Computed values

A free-standing 1.12 nm thick (101) film of CuAl2 in I4/mcm (18 atomic layers, both faces Al-terminated and cut 0.34 Å above the next Cu layer, with 4.3 F atoms/nm² adsorbed in an ordered layer on the top face, 300 K, current along [1-1-1], by projection on atomic spheres) was studied in DFT-r2SCAN, where its relative contribution of atomic layer 18 from the top (aluminum) to the ballistic conductance equals 3.5 %. the reaction RuOF4 + CH3CH(CH3)OH → RuO(CH3CH(CH3)O)F3 + HF in the gas phase was studied in PW6B95-D3(BJ)//ωB97X-D3(BJ) (remark: the same calculation in ωB97M-V missed its lab check on transition metals' reaction enthalpies), where its reaction enthalpy ΔHr (298 K) equals -60.6 kJ mol⁻¹.